DFT (LDA) run on Ga2InAs2Sb (P3m1) finished: calculated band gap E_g = 0.0 eV
vdW-DF2 run on AlBeB (F-43m) finished: calculated band gap E_g = 0.3 eV
HISS run on Ga2PtRh3 (P2/m), +2% biaxial strain in the (001) plane finished: calculated band gap E_g = 0.0 eV
DFT-PBEsol run on Na2ZnMgF6 (Fm-3m) finished: calculated band gap E_g = 4.7 eV
DFT-HSE06 run on indium(III) arsenate (InAsO4) (Cmcm), on the lattice of InVO4 finished: calculated band gap E_g = 3.3 eV
DFT-r2SCAN run on SiGe3O8 (P-4), +1.2% biaxial strain in the (001) plane finished: calculated band gap E_g = 4.9 eV
GW (G0W0 from r2SCAN) run on Zn3Cd2HgTe6 (P3m1) finished: calculated band gap E_g = 1.2 eV
DFT-HSE06 run on SrAgGaGe2 (I-4m2) finished: calculated band gap E_g = 0.0 eV